compound	space group	method	ρ [g/cm3]	decomposition energy ΔE_d (compound minus competing phases) [meV/atom]
CsTl3F4	No. 6	DFT-r2SCAN	7.13	6